amorphous Ga-Zn oxide (Ga:Zn = 2:1), Zn atom (bonded to 3 O; to 4 O without the defect; 2.44 Å from the defect) at an O vacancy holding one H (charge +1; as H on metal; the missing O was bonded to 2 Ga and 1 Zn; nearest metals Ga at 2.1 Å, Zn at 2.4 Å, Ga at 2.5 Å, Ga at 2.6 Å and Zn at 3.2 Å)
functional: LAK on r²SCAN geometries
remark: such values missed their lab check; a learned potential made the glass
electric quadrupole interaction constant C_Q(⁶⁷Zn): 54.4 MHz